First-principles data

| crystal | case | theory | remark | result |
|---|---|---|---|---|
| Cl-terminated Si(110) | neutral Te atom on Si's site, 1.25 nm² surface cell | rev-vdW-DF2//r2SCAN+rVV10 | r2SCAN+rVV10 missed its lab check; includes the strain of a crowded layer | segregation energy from the sixth atomic layer to the top atomic layer (negative if favourable) -1.24 eV; segregation energy from the sixth atomic layer to the second atomic layer (negative if favourable) -0.37 eV; segregation energy from the sixth atomic layer to the third atomic layer (negative if favourable) -0.03 eV; segregation energy from the sixth atomic layer to the fourth atomic layer (negative if favourable) -0.07 eV; segregation energy from the sixth atomic layer to the top atomic layer, with that site's Cl gone to the gas as ½ Cl2 (negative if favourable) -0.18 eV |
| clean GaAs(110) (ε∥ = +3.0%) | neutral P atom on As's site, 1.44 nm² surface cell | RPBE//r2SCAN+rVV10 | r2SCAN+rVV10 missed its lab check | segregation energy from the sixth atomic layer to the top atomic layer (negative if favourable) 0.18 eV; segregation energy from the sixth atomic layer to the second atomic layer (negative if favourable) -0.01 eV; segregation energy from the sixth atomic layer to the third atomic layer (negative if favourable) 0.03 eV; segregation energy from the sixth atomic layer to the fourth atomic layer (negative if favourable) 0.00 eV |